Simulation summary

Compound  Symmetry  expt.  Method  Wavenumber of the most intense infrared band [cm-1]  IIR of the strongest band [km/mol]  sum of IR intensities [km/mol]  Frequency of the highest polar LO mode [cm-1]
jokokuite (MnSO4·5H2O)  -  -  r2SCAN+U+rVV10 and HSE06  3452  2436  18950  3713
Cs3ReO5  Cmcm  -  r²SCAN  642  1550  4737  877
hexagonal NaPt2Se3  P63mc  -  r²SCAN  223  92.8  444  229
tetragonal CrF3  P4/mbm  -  r2SCAN+U and HSE06  541  1080  1909  748
monoclinic Li3O4Ru  P2/c  -  r2SCAN and HSE06  518  794  6748  778
ZrO2  Pnma  ZrO2 (fluorite, Fm-3m): zone-centre LO phonon 680 cm⁻¹  r²SCAN  306  1050  3380  721
triclinic CuO7S2  P-1  -  r2SCAN and HSE06  1169  1469  6480  1381
monoclinic Mn2O5V  C2/c  -  r2SCAN+U and HSE06  766  2173  9422  932
orthorhombic BaO2Zn  Pnma  -  r²SCAN  220  822  2224  602
monoclinic Ba2GeS2Te2  P21/m  -  r2SCAN+rVV10 and r2SCAN  250  300  1490  390
orthorhombic HfO2  Pbca  -  r²SCAN  360  682  3131  797
monoclinic Dy2O6S  C2/c  -  r²SCAN  1049  963  6529  1240